First-principles data

When a neutral B interstitial (B<sub>i</sub>) in hexagonal B1 Mg3 N3 (space group P6<sub>3</sub>/m) (simulation box of 28 atoms) is calculated with rMS-RPBEl, the total spin magnetic moment of the cell is 1 μB and the maximum spin magnetic moment on a single atom is 0.259 μB.

When an O-on-F substitution (OF) (site 4 of 6) in triclinic Ba1 Bi2 F12 (space group P-1) (1 out of 24) is calculated with SCAN+rVV10, the total spin magnetic moment of the cell is 1 μB and the maximum spin magnetic moment on a single atom is 0.822 μB.